Calculated properties

## PtNi$_2$CuAl$_4$ in P4mm, Cd$_\text{Al}$ (next to 6 Al and 8 Ni), substitution level 1/16
HSE results
density of states within about 0.4 eV of the Fermi level: 0.266 states/eV per atom

## AlGaNb$_2$O$_8$ in P$\bar{1}$
HSE results
calculated band gap: 4.71 eV

## BaCa$_2$Mg in P4/mmm
MS-PBEl results
remark: doubtful: it includes the strain energy of another functional's geometry
formation energy: 0.01 eV per atom

## YHBrI in P$\bar{3}$m1, atomically thin sheet, 3 layers thick
r²SCAN+D3(BJ) results
cleavage energy: 0.25 J/m²

## FeWO4Cl in P4/nmm, sheet, 2 layers
HISS results
remark: not the ground state
electron effective mass: 1.11 electron masses

## Zr4TiIn3 in I4/mmm, (100) surface, 10.8 Å film
LDA (VWN) results
density of states within about 0.2 eV of the Fermi level: 1.074 states/eV per atom

## BaPdGa$_6$ in P4/mmm
r²SCAN results
lattice constant a: 4.468 Å
lattice constant c: 8.093 Å

## Ga$_6$PAs$_5$ in Pmm2
evGW@r²SCAN results
calculated widest gap near the Fermi level: 1.843 eV
calculated gap between filled and empty levels: 1.843 eV

## Cs$_2$Rb$_2$HgBi$_2$ in R$\bar{3}$m
r²SCAN+SOC results
electron effective mass: 0.26 electron masses

## SrMgPdSi2 in I-4m2, neutral Pd-on-Si antisite, 25-atom cell, from the pure elements
TM results
remark: doubtful: it includes the strain energy of another functional's geometry
formation energy: 0.50 eV

## Hf$_3$Zr$_3$NiSb$_2$ in P31m, H$_\text{i}^{×}$, relative to the pure elements, supercell of 27 atoms
r²SCAN+SOC results
remark: doubtful: it includes the strain energy of another functional's geometry
formation energy: -0.56 eV

## YIrSi$_3$ in I4mm, Ga$_\text{Si}$ (5-fold site), substitution level 1/15
HSE results
density of states within about 0.4 eV of the Fermi level: 0.215 states/eV per atom

## Sc$_3$InAl$_2$N$_6$ in Cm, Al$_\text{Sc}^{×}$ (site 3 of 3), supercell of 36 atoms
r²SCAN results
calculated widest gap near the Fermi level: 1.827 eV
calculated gap between filled and empty levels: 1.827 eV

## Al$_2$Si$_2$O$_7$(010) surface in P2$_1$/c, thickness t = 14.0 Å
HSE results
ionization energy: 9.05 eV

## Fe$_6$GaSi in P4/mmm
GGA-PBEsol results
lattice constant a: 3.954 Å
lattice constant c: 5.620 Å
density: 8.180 g/cm³
mean distance to the nearest neighbour: 2.411 Å
mean distance from Si to its 8 nearest neighbours: 2.396 Å

## MgSn4Te5 in C2/m, neutral Sn vacancy (site 1 of 2), 30-atom cell, from the pure elements
GGA-PBEsol results
formation energy: 0.80 eV

## MgZnTe$_2$ in Pmn2$_1$
AM05 results
formation energy: -0.53 eV per atom

## TlAsSe3 in P21, (100) surface, 19.1 Å film
PET-MAD-S 1.6 (machine-learned potential) results
surface energy: 0.29 J/m²

## LiNbO3-type ZnSnO3 in R3c, Ru substituting for Zn, 1 in 8
r²SCAN results
lattice constant a: 5.287 Å
lattice constant c: 14.00 Å
mean distance from the doped site to its 3 nearest neighbours: 2.125 Å
change in volume per atom: 0.516 %

## LaRhSi(001) surface in P2$_1$3, thickness t = 12.7 Å
r²SCAN results
work function: 3.23 eV

## praseodymium oxytelluride (Pr$_2$O$_2$Te) in I4/mmm, (101) surface, thickness t = 7.6 Å
GGA-PBEsol results
magnetic moment: 0.80 μB per atom

## CsKNa$_2$Te$_2$ in C2/m, Hg$_\text{Na}$, substitution level 1/8
N12 results
remark: doubtful: the moment doesn't fit the electron count, so bands are partly filled on this k-mesh
net spin moment of the cell: 0.555 μB
largest spin moment on one atom: 0.093 μB

## LaZn$_3$Si in I4mm, La$_\text{Zn}^{×}$ (4-fold site), relative to the pure elements, supercell of 25 atoms
r²SCAN+SOC results
remark: doubtful: it includes the strain energy of another functional's geometry
formation energy: 2.19 eV

## Sr$_7$Pd$_2$Ag$_2$ in Imm2, V$_\text{Ag}^{×}$ (7-fold site), supercell of 33 atoms
HSE03 results
density of states within about 0.4 eV of the Fermi level: 0.561 states/eV per atom

## K$_7$TaAs$_4$ in Pmn2$_1$, V$_\text{As}^{×}$ (8-fold site), supercell of 24 atoms
r²SCAN results
net spin moment of the cell: 1 μB
largest spin moment on one atom: 0.276 μB

## Pt$_5$AlSn in P4/mmm, Sn$_\text{Pt}^{×}$ (11-fold site), supercell of 28 atoms
TM results
density of states within about 0.4 eV of the Fermi level: 0.265 states/eV per atom

## TiSTe in P2/m, atomically thin sheet, 2 layers thick
r²SCAN+D3(BJ) results
calculated band gap: 0.00 eV

## VZnGa2 in I-4m2, (100) surface, 5.4 Å film
HSE results
remark: doubtful
work function: 4.30 eV

## TiNb$_7$(100) surface in I4/mmm, thickness t = 4.6 Å
r²SCAN+SOC results
remark: doubtful
density of states within about 0.2 eV of the Fermi level: 1.255 states/eV per atom

## Sr3Ta2O8 in R-3m
DD-RSH-CAM results
calculated band gap: 7.29 eV

## Al$_5$Ga$_3$P$_4$As$_4$ in P1
GGA-PBEsol results
volume: 17.3 Å³ per atom

## MgCu$_2$SiSSe$_3$ in Cm, Te$_\text{S}$, substitution level 1/4
optB88-vdW results
remark: doubtful: it includes the strain energy of another functional's geometry
substitution energy: 1.65 eV